{"formula": "C3N2H4I", "sg": "C2/m, monoclinic", "case": "2D sheet, 2-layer slab", "xc": "MS1", "conduction band minimum below the vacuum level [eV]": 2.72}
{"formula": "BaMgF4 (barium magnesium fluoride)", "sg": "Cmc21, orthorhombic", "case": "(010) slab, 7.3-Å-thick slab", "xc": "HSE12", "conduction band minimum below the vacuum level [eV]": 0.95}
{"formula": "GaAlSeS", "sg": "P3m1, trigonal", "case": "2D sheet, 4-layer slab", "xc": "N12-SX", "remark": "doubtful", "conduction band minimum below the vacuum level [eV]": 3.05}
{"formula": "(010) Cs2TlAs surface", "sg": "P21/m, monoclinic", "case": "5.0-Å-thick slab", "xc": "HSE12s", "conduction band minimum below the vacuum level [eV]": 0.92}